DFT results

β-Ga₂O₃ (010), clean surface, reaction Ga* + Al(C2H5)3(g) → [1 Al in Ga's place]* + Ga(C2H5)3(g) at a top Ga atom (originally bonded to 3 O), A = 1.37 nm² per surface cell; rev-vdW-DF2//r2SCAN+rVV10 (remark: not checked against measurements; the surface is metastable, as it has a lower form); reaction energy of the conversion -2.32 eV